{"compound": "Cd2Zn3S4Se", "space_group": "R3m", "method": "PBE", "a [Å]": 4.016, "lattice parameter c [Å]": 49.66}
{"compound": "AlAsIn₃P₂Sb", "space_group": "No. 25", "method": "PBEsol", "incompressibility [GPa]": 60}
{"compound": "SC16 AsGa(110) slab", "space_group": "No. 205", "system": "12.2 Å film", "method": "Tersoff (force field)", "surface energy per unit area [J m⁻²]": 0.70, "measured": "AsGa (F-43m): surface energy 0.73 J/m² (single crystal, (110) face, indentation bend fracture)"}
{"compound": "CoPt(001) slab", "space_group": "No. 10", "system": "12.9 Å film", "method": "PBEsol", "total magnetic moment per atom [μB/atom]": 1.09}
{"compound": "Ru2PtNi2Al5", "space_group": "P4/mmm", "system": "(110) surface, 6.4 Å film", "method": "r²SCAN+rVV10", "vacuum work function [eV]": 4.83}
{"compound": "Al₃As₂O₁₂P", "space_group": "No. 5", "method": "PBEsol", "mixing energy relative to AlAsO₄ and AlPO₄ in the P3121 structure [meV atom⁻¹]": 0.971}
{"compound": "alpha-O₅V₂(010) slab", "space_group": "No. 59", "system": "11.6 Å film", "method": "PBE+U", "ionisation energy [eV]": 6.58}
{"compound": "Mo₃NaSe₃(0001) slab", "space_group": "No. 176", "system": "8.9 Å film", "method": "PBEsol", "surface energy per unit area [J m⁻²]": 1.11}
{"compound": "AlAs₂Ga₆InSb₆", "space_group": "No. 44", "method": "r2SCAN", "volumetric mass density [g/cm³]": 5.300, "nearest-neighbor distance averaged over all atoms [Å]": 2.594, "a [Å]": 8.605, "b lattice parameter [Å]": 8.609, "lattice parameter c [Å]": 12.18, "average nearest-neighbor distance around In (CN = 4) [Å]": 2.731}
{"compound": "Ta2Nb2As3P", "space_group": "P1", "method": "PBE", "near-Fermi-level density of states (DOS, window half-width ≈ 0.4 eV) [states/eV per atom]": 0.232, "mixing energy relative to Nb₄As₃P and Ta₄As₃P in the C2 structure [meV atom⁻¹]": -2.367}
{"compound": "B1 CHf", "system": "vanadium dopant on a hafnium site, 1 in 16", "method": "r2SCAN", "near-Fermi-level density of states (DOS, window half-width ≈ 0.4 eV) [states/eV per atom]": 0.162}
{"compound": "rock-salt CZr(001) slab", "space_group": "No. 225", "system": "14.0 Å film", "method": "rVV10", "vacuum work function [eV]": 4.25, "measured": "CZr (Fm-3m): work function 3.8 eV"}
{"compound": "Ga3AlN2P2", "space_group": "Cm", "system": "C substituting for N (next to 4 Ga), 1 in 8", "method": "r2SCAN", "substitutional energy [eV]": 2.05}
{"compound": "GaInSc₂Zr₂", "space_group": "No. 187", "method": "PBE", "volumetric mass density [g/cm³]": 5.857, "nearest-neighbor distance averaged over all atoms [Å]": 2.900, "a [Å]": 4.967, "lattice parameter c [Å]": 6.062, "average nearest-neighbor distance around Sc (CN = 11) [Å]": 3.201, "average nearest-neighbor distance around Zr (CN = 11) [Å]": 3.103}
{"compound": "Cs3TeF", "space_group": "Pm-3m", "method": "PBE0@PBE", "calculated bandgap energy [eV]": 3.55}
{"compound": "tetragonal C₂La", "space_group": "No. 139", "system": "cerium dopant on a lanthanum site, 1 in 8", "method": "MACE-MPA-0 (machine-learned potential)", "substitutional energy [eV]": 0.24}
{"compound": "CdMg₈O₁₀Zn", "space_group": "No. 10", "method": "PBE", "hole effective mass mh* harmonically averaged over directions [m_0]": 1.125, "mixing energy relative to Mg₄CdO₅ and Mg₄ZnO₅ in the R3̄m structure [meV atom⁻¹]": 10.63}
{"compound": "Cu₂Te₂Tl(100) slab", "space_group": "No. 139", "system": "3.9 Å film", "method": "r2SCAN", "surface energy per unit area [J m⁻²]": 0.23}
{"compound": "InN₃Sc₂(101̄0) slab", "space_group": "No. 164", "system": "8.4 Å film", "method": "r2SCAN", "E_vac − E_CBM [eV]": 3.32}
{"compound": "Cr₂SbTe(112̄0) slab", "space_group": "No. 187", "system": "8.0 Å film", "method": "LDA", "vacuum work function [eV]": 4.68}
{"compound": "Ba2InBi", "space_group": "Amm2", "method": "revPBE", "remark": "doubtful: it includes the strain energy of another functional's geometry", "formation enthalpy [eV/atom]": -0.65}
{"compound": "matlockite-type ClFSr(100) slab", "space_group": "No. 129", "system": "4.2 Å film", "method": "vdW-DF2", "ionisation energy [eV]": 7.88}
{"compound": "Ba3SrS4", "space_group": "Pm-3m", "method": "PBEsol", "calculated bandgap energy [eV]": 2.10}
{"compound": "AlGaN2", "space_group": "P-4m2", "system": "(100) surface, 4.7 Å film", "method": "r²SCAN+D3(BJ)", "calculated bandgap energy [eV]": 1.77}